Simulation summary

compound	space group	case	theory	remark	result
Si(100)-(2×1) with every dimer capped by one OH and one H, the OH groups aligned on one side of the row	-	Si atom (in SiH3; bonded to 3 H, and to O of the surface) of reacted Si2H6 (split into SiH3 (on Si) and H4OSi (with OH from the slab, with no bond to the surface)), at a coverage of 0.85/nm²	r2SCAN on r2SCAN+rVV10 geometries	other products may be lower	Bader charge of Si (ground state) 2.76 e; Bader charge of Si (with the core hole, counting its charge) 2.23 e; adsorbate's gain of Bader electrons with the core hole (which overstates the charge transfer) 0.37
α-cristobalite SiO2(101) with 4.9 Si-H per nm²	-	surface Si atom (bonded to 4 O; 1.5 Å below the surface's top heavy atom; one of 4 alike)	r2SCAN on r2SCAN+rVV10 geometries	-	Bader charge of Si (ground state) 3.23 e; Bader charge of Si (with the core hole, counting its charge) 3.52 e
beta-Si3N4	P63/m	Mg on Si's site, charge -2, atom: Si with 4 N at 1.65 to 1.75 Å, 2.9 Å from the defect	DFT-r2SCAN	-	Bader charge of Si (ground state) 3.09 e; change in the Bader charge of Si (from the perfect crystal) 0.01 e
4H-SiC	P63mc	As–O complex (As_{Si}–O_{i}), 4H phase, q = -1, Si lattice site with 4 Si–C distances of 1.88–1.89 Å	DFT-r2SCAN	-	Bader charge of Si (mean over 2 atoms 4.4 Å from the defect's centre) 2.75 e; Bader charge of C (one atom 4.9 Å from the defect's centre) -2.71 e